Computed values

Calculations on tetragonal radium cobalt vanadium oxide (RaCo₂V₂O₈) (space group I4₁/acd, #142) with r2SCAN+U yield a magnetization M of 0.0 μ_B/atom.

Calculations on Ca2SeCl2 (space group P-3m1) with r2SCAN+rVV10 yield a magnetization M of 0.0 μ_B/atom.

Calculations on hexagonal HfMn₂ intermetallic (space group P6₃/mmc, #194) with r²SCAN yield an elongation ratio of the Wulff shape of 1.12, a degree of flatness of the equilibrium particle shape of 1, a proportion of the equilibrium particle surface occupied by the dominant facet type of 43 %, a weighted surface energy γ̄ (Wulff shape) of 2.162 J/m^2, an E_f of a 5 nm nanoparticle of 0.073 eV/atom and a sphericity (Wulff construction) of 0.97.

With r²SCAN, we obtain for Mg16Hf7NbO32 (space group C2/m) a formation energy from the elements of -3.2 eV/atom.

Calculations on Mg7Ga (space group P-6m2) with r²SCAN yield a volume of 22 Å³/atom.

With GGA-PBEsol, we obtain for tetragonal Mo₂CeSi₂C (space group P4/mmm, #123) a shear modulus of 106 GPa and a Young's modulus of 268 GPa.

With r²SCAN, we obtain for Ag16Cu8RuP7Se32 (space group P1) a shear modulus of 13 GPa and a Young's modulus of 36 GPa.

Calculations on orthorhombic lanthanum hafnium selenide (La₂HfSe₅) (space group Pnma, #62) with r2SCAN+rVV10 yield a shear modulus of 38 GPa and a Young's modulus of 97 GPa.

With r2SCAN+rVV10, we obtain for monoclinic cadmium zinc sulfide (CdZn₂S₃) (space group Cc, #9) a density ρ of 4.46 g cm⁻³, an energy above the convex hull of competing phases of 9 meV/atom and a cohesive energy per atom of 3.22 eV/atom.

Calculations on ZrMoSb4 (space group Cm) with r²SCAN yield a magnetization M of 0.0 μ_B/atom.

With r²SCAN, we obtain for hexagonal NaBC (space group P6₃/mmc, #194) a formation energy from the elements of -0.1 eV/atom.

With r2SCAN+rVV10, we obtain for the (311) surface of KBi2 (space group Fd-3m) a specific surface energy of 0.3 J/m^2.

With r2SCAN+rVV10, we obtain for a neutral Te vacancy (VTe) in monoclinic copper indium telluride (Cu₂InTe₃) (space group Cc, #9) a change in total supercell magnetisation on introducing a vacancy of 0.00 μ_B.

With r2SCAN+rVV10, we obtain for Co4SnSb12 (space group Im-3) a magnetization M of 0.0 μ_B/atom.

Calculations on cubic La₃Al intermetallic (space group Pm3̄m, #221) with r²SCAN yield a density ρ of 5.95 g cm⁻³, an energy above the convex hull of competing phases of 39 meV/atom, a cohesive energy per atom of 4.07 eV/atom and a DOS at the Fermi level of 1.45 per eV per atom. Experimentally, it has a density of 5.576 g/cm³ (cubic, X-ray density).

Calculations on the (103) surface of Sc2OsAl (space group P4/mmm) with r2SCAN+rVV10 yield a work function φ of 3.6 eV.

With r2SCAN+rVV10, we obtain for rhombohedral TiK₂TeO₆ (space group R3, #146) a magnetization M of 0.0 μ_B/atom.

Calculations on the (101) surface of CuSe2 (space group Pnnm) with r²SCAN (remark: on (101), C next to Cu, H to Cu and Se) yield a r2SCAN activation energy for CH₄ dissociation from the gas phase of 2.03 eV, an Ea(CH₄* dissociation, r2SCAN) of 2.10 eV and a TS energy for CH₄ bond scission calculated with the r2SCAN meta-GGA of 2.03 eV.

Calculations on the (221) surface of tetragonal hafnium germanide (Hf₃Ge₂) (space group P4/mbm, #127) with r²SCAN yield a work function φ of 4.0 eV.

Calculations on tetragonal AlInAuCuSe₄ (space group I4̄, #82) with HSE06+D3 yield a volume of 23 Å³/atom.

Calculations on tetragonal indium tin selenide (In₂SnSe) (space group I4̄2d, #122) with HSE06+D3 yield a computed bandgap energy of 0.3 eV.

With r²SCAN, we obtain for monoclinic nickel gallium germanide (Ni₄GaGe₃) (space group Cm, #8) a shear modulus of 70 GPa and a Young's modulus of 182 GPa.

Calculations on the (001) surface of orthorhombic dimagnesium tricarbide (space group Pnnm, #58) with r²SCAN yield a specific surface energy of 1.1 J/m^2.

With r2SCAN+rVV10, we obtain for rhombohedral rubidium erbium sulfide (RbErS₂) (space group R3̄m, #166) a shear modulus of 32 GPa and a Young's modulus of 79 GPa.